[Tersoff (force field)] GeSi2 [P-3m1], under biaxial strain of +3.6% in the (0001) plane: V/N = 22.0 Å³/atom
[PBE] Eu2STe [P4/mmm], uniaxially strained by +1% along [001]: mean lateral strain ε_lat = -0.080 %